Computed values

[r2SCAN+SOC] tetragonal Ba3PtO4 (barium platinum oxide) in I4/mmm, under biaxial strain of +1% in the (001) plane, other dimensions fixed: E_strain = 3.599 meV per atom, ⟨σ_∥⟩ (tension positive) = 3.084 GPa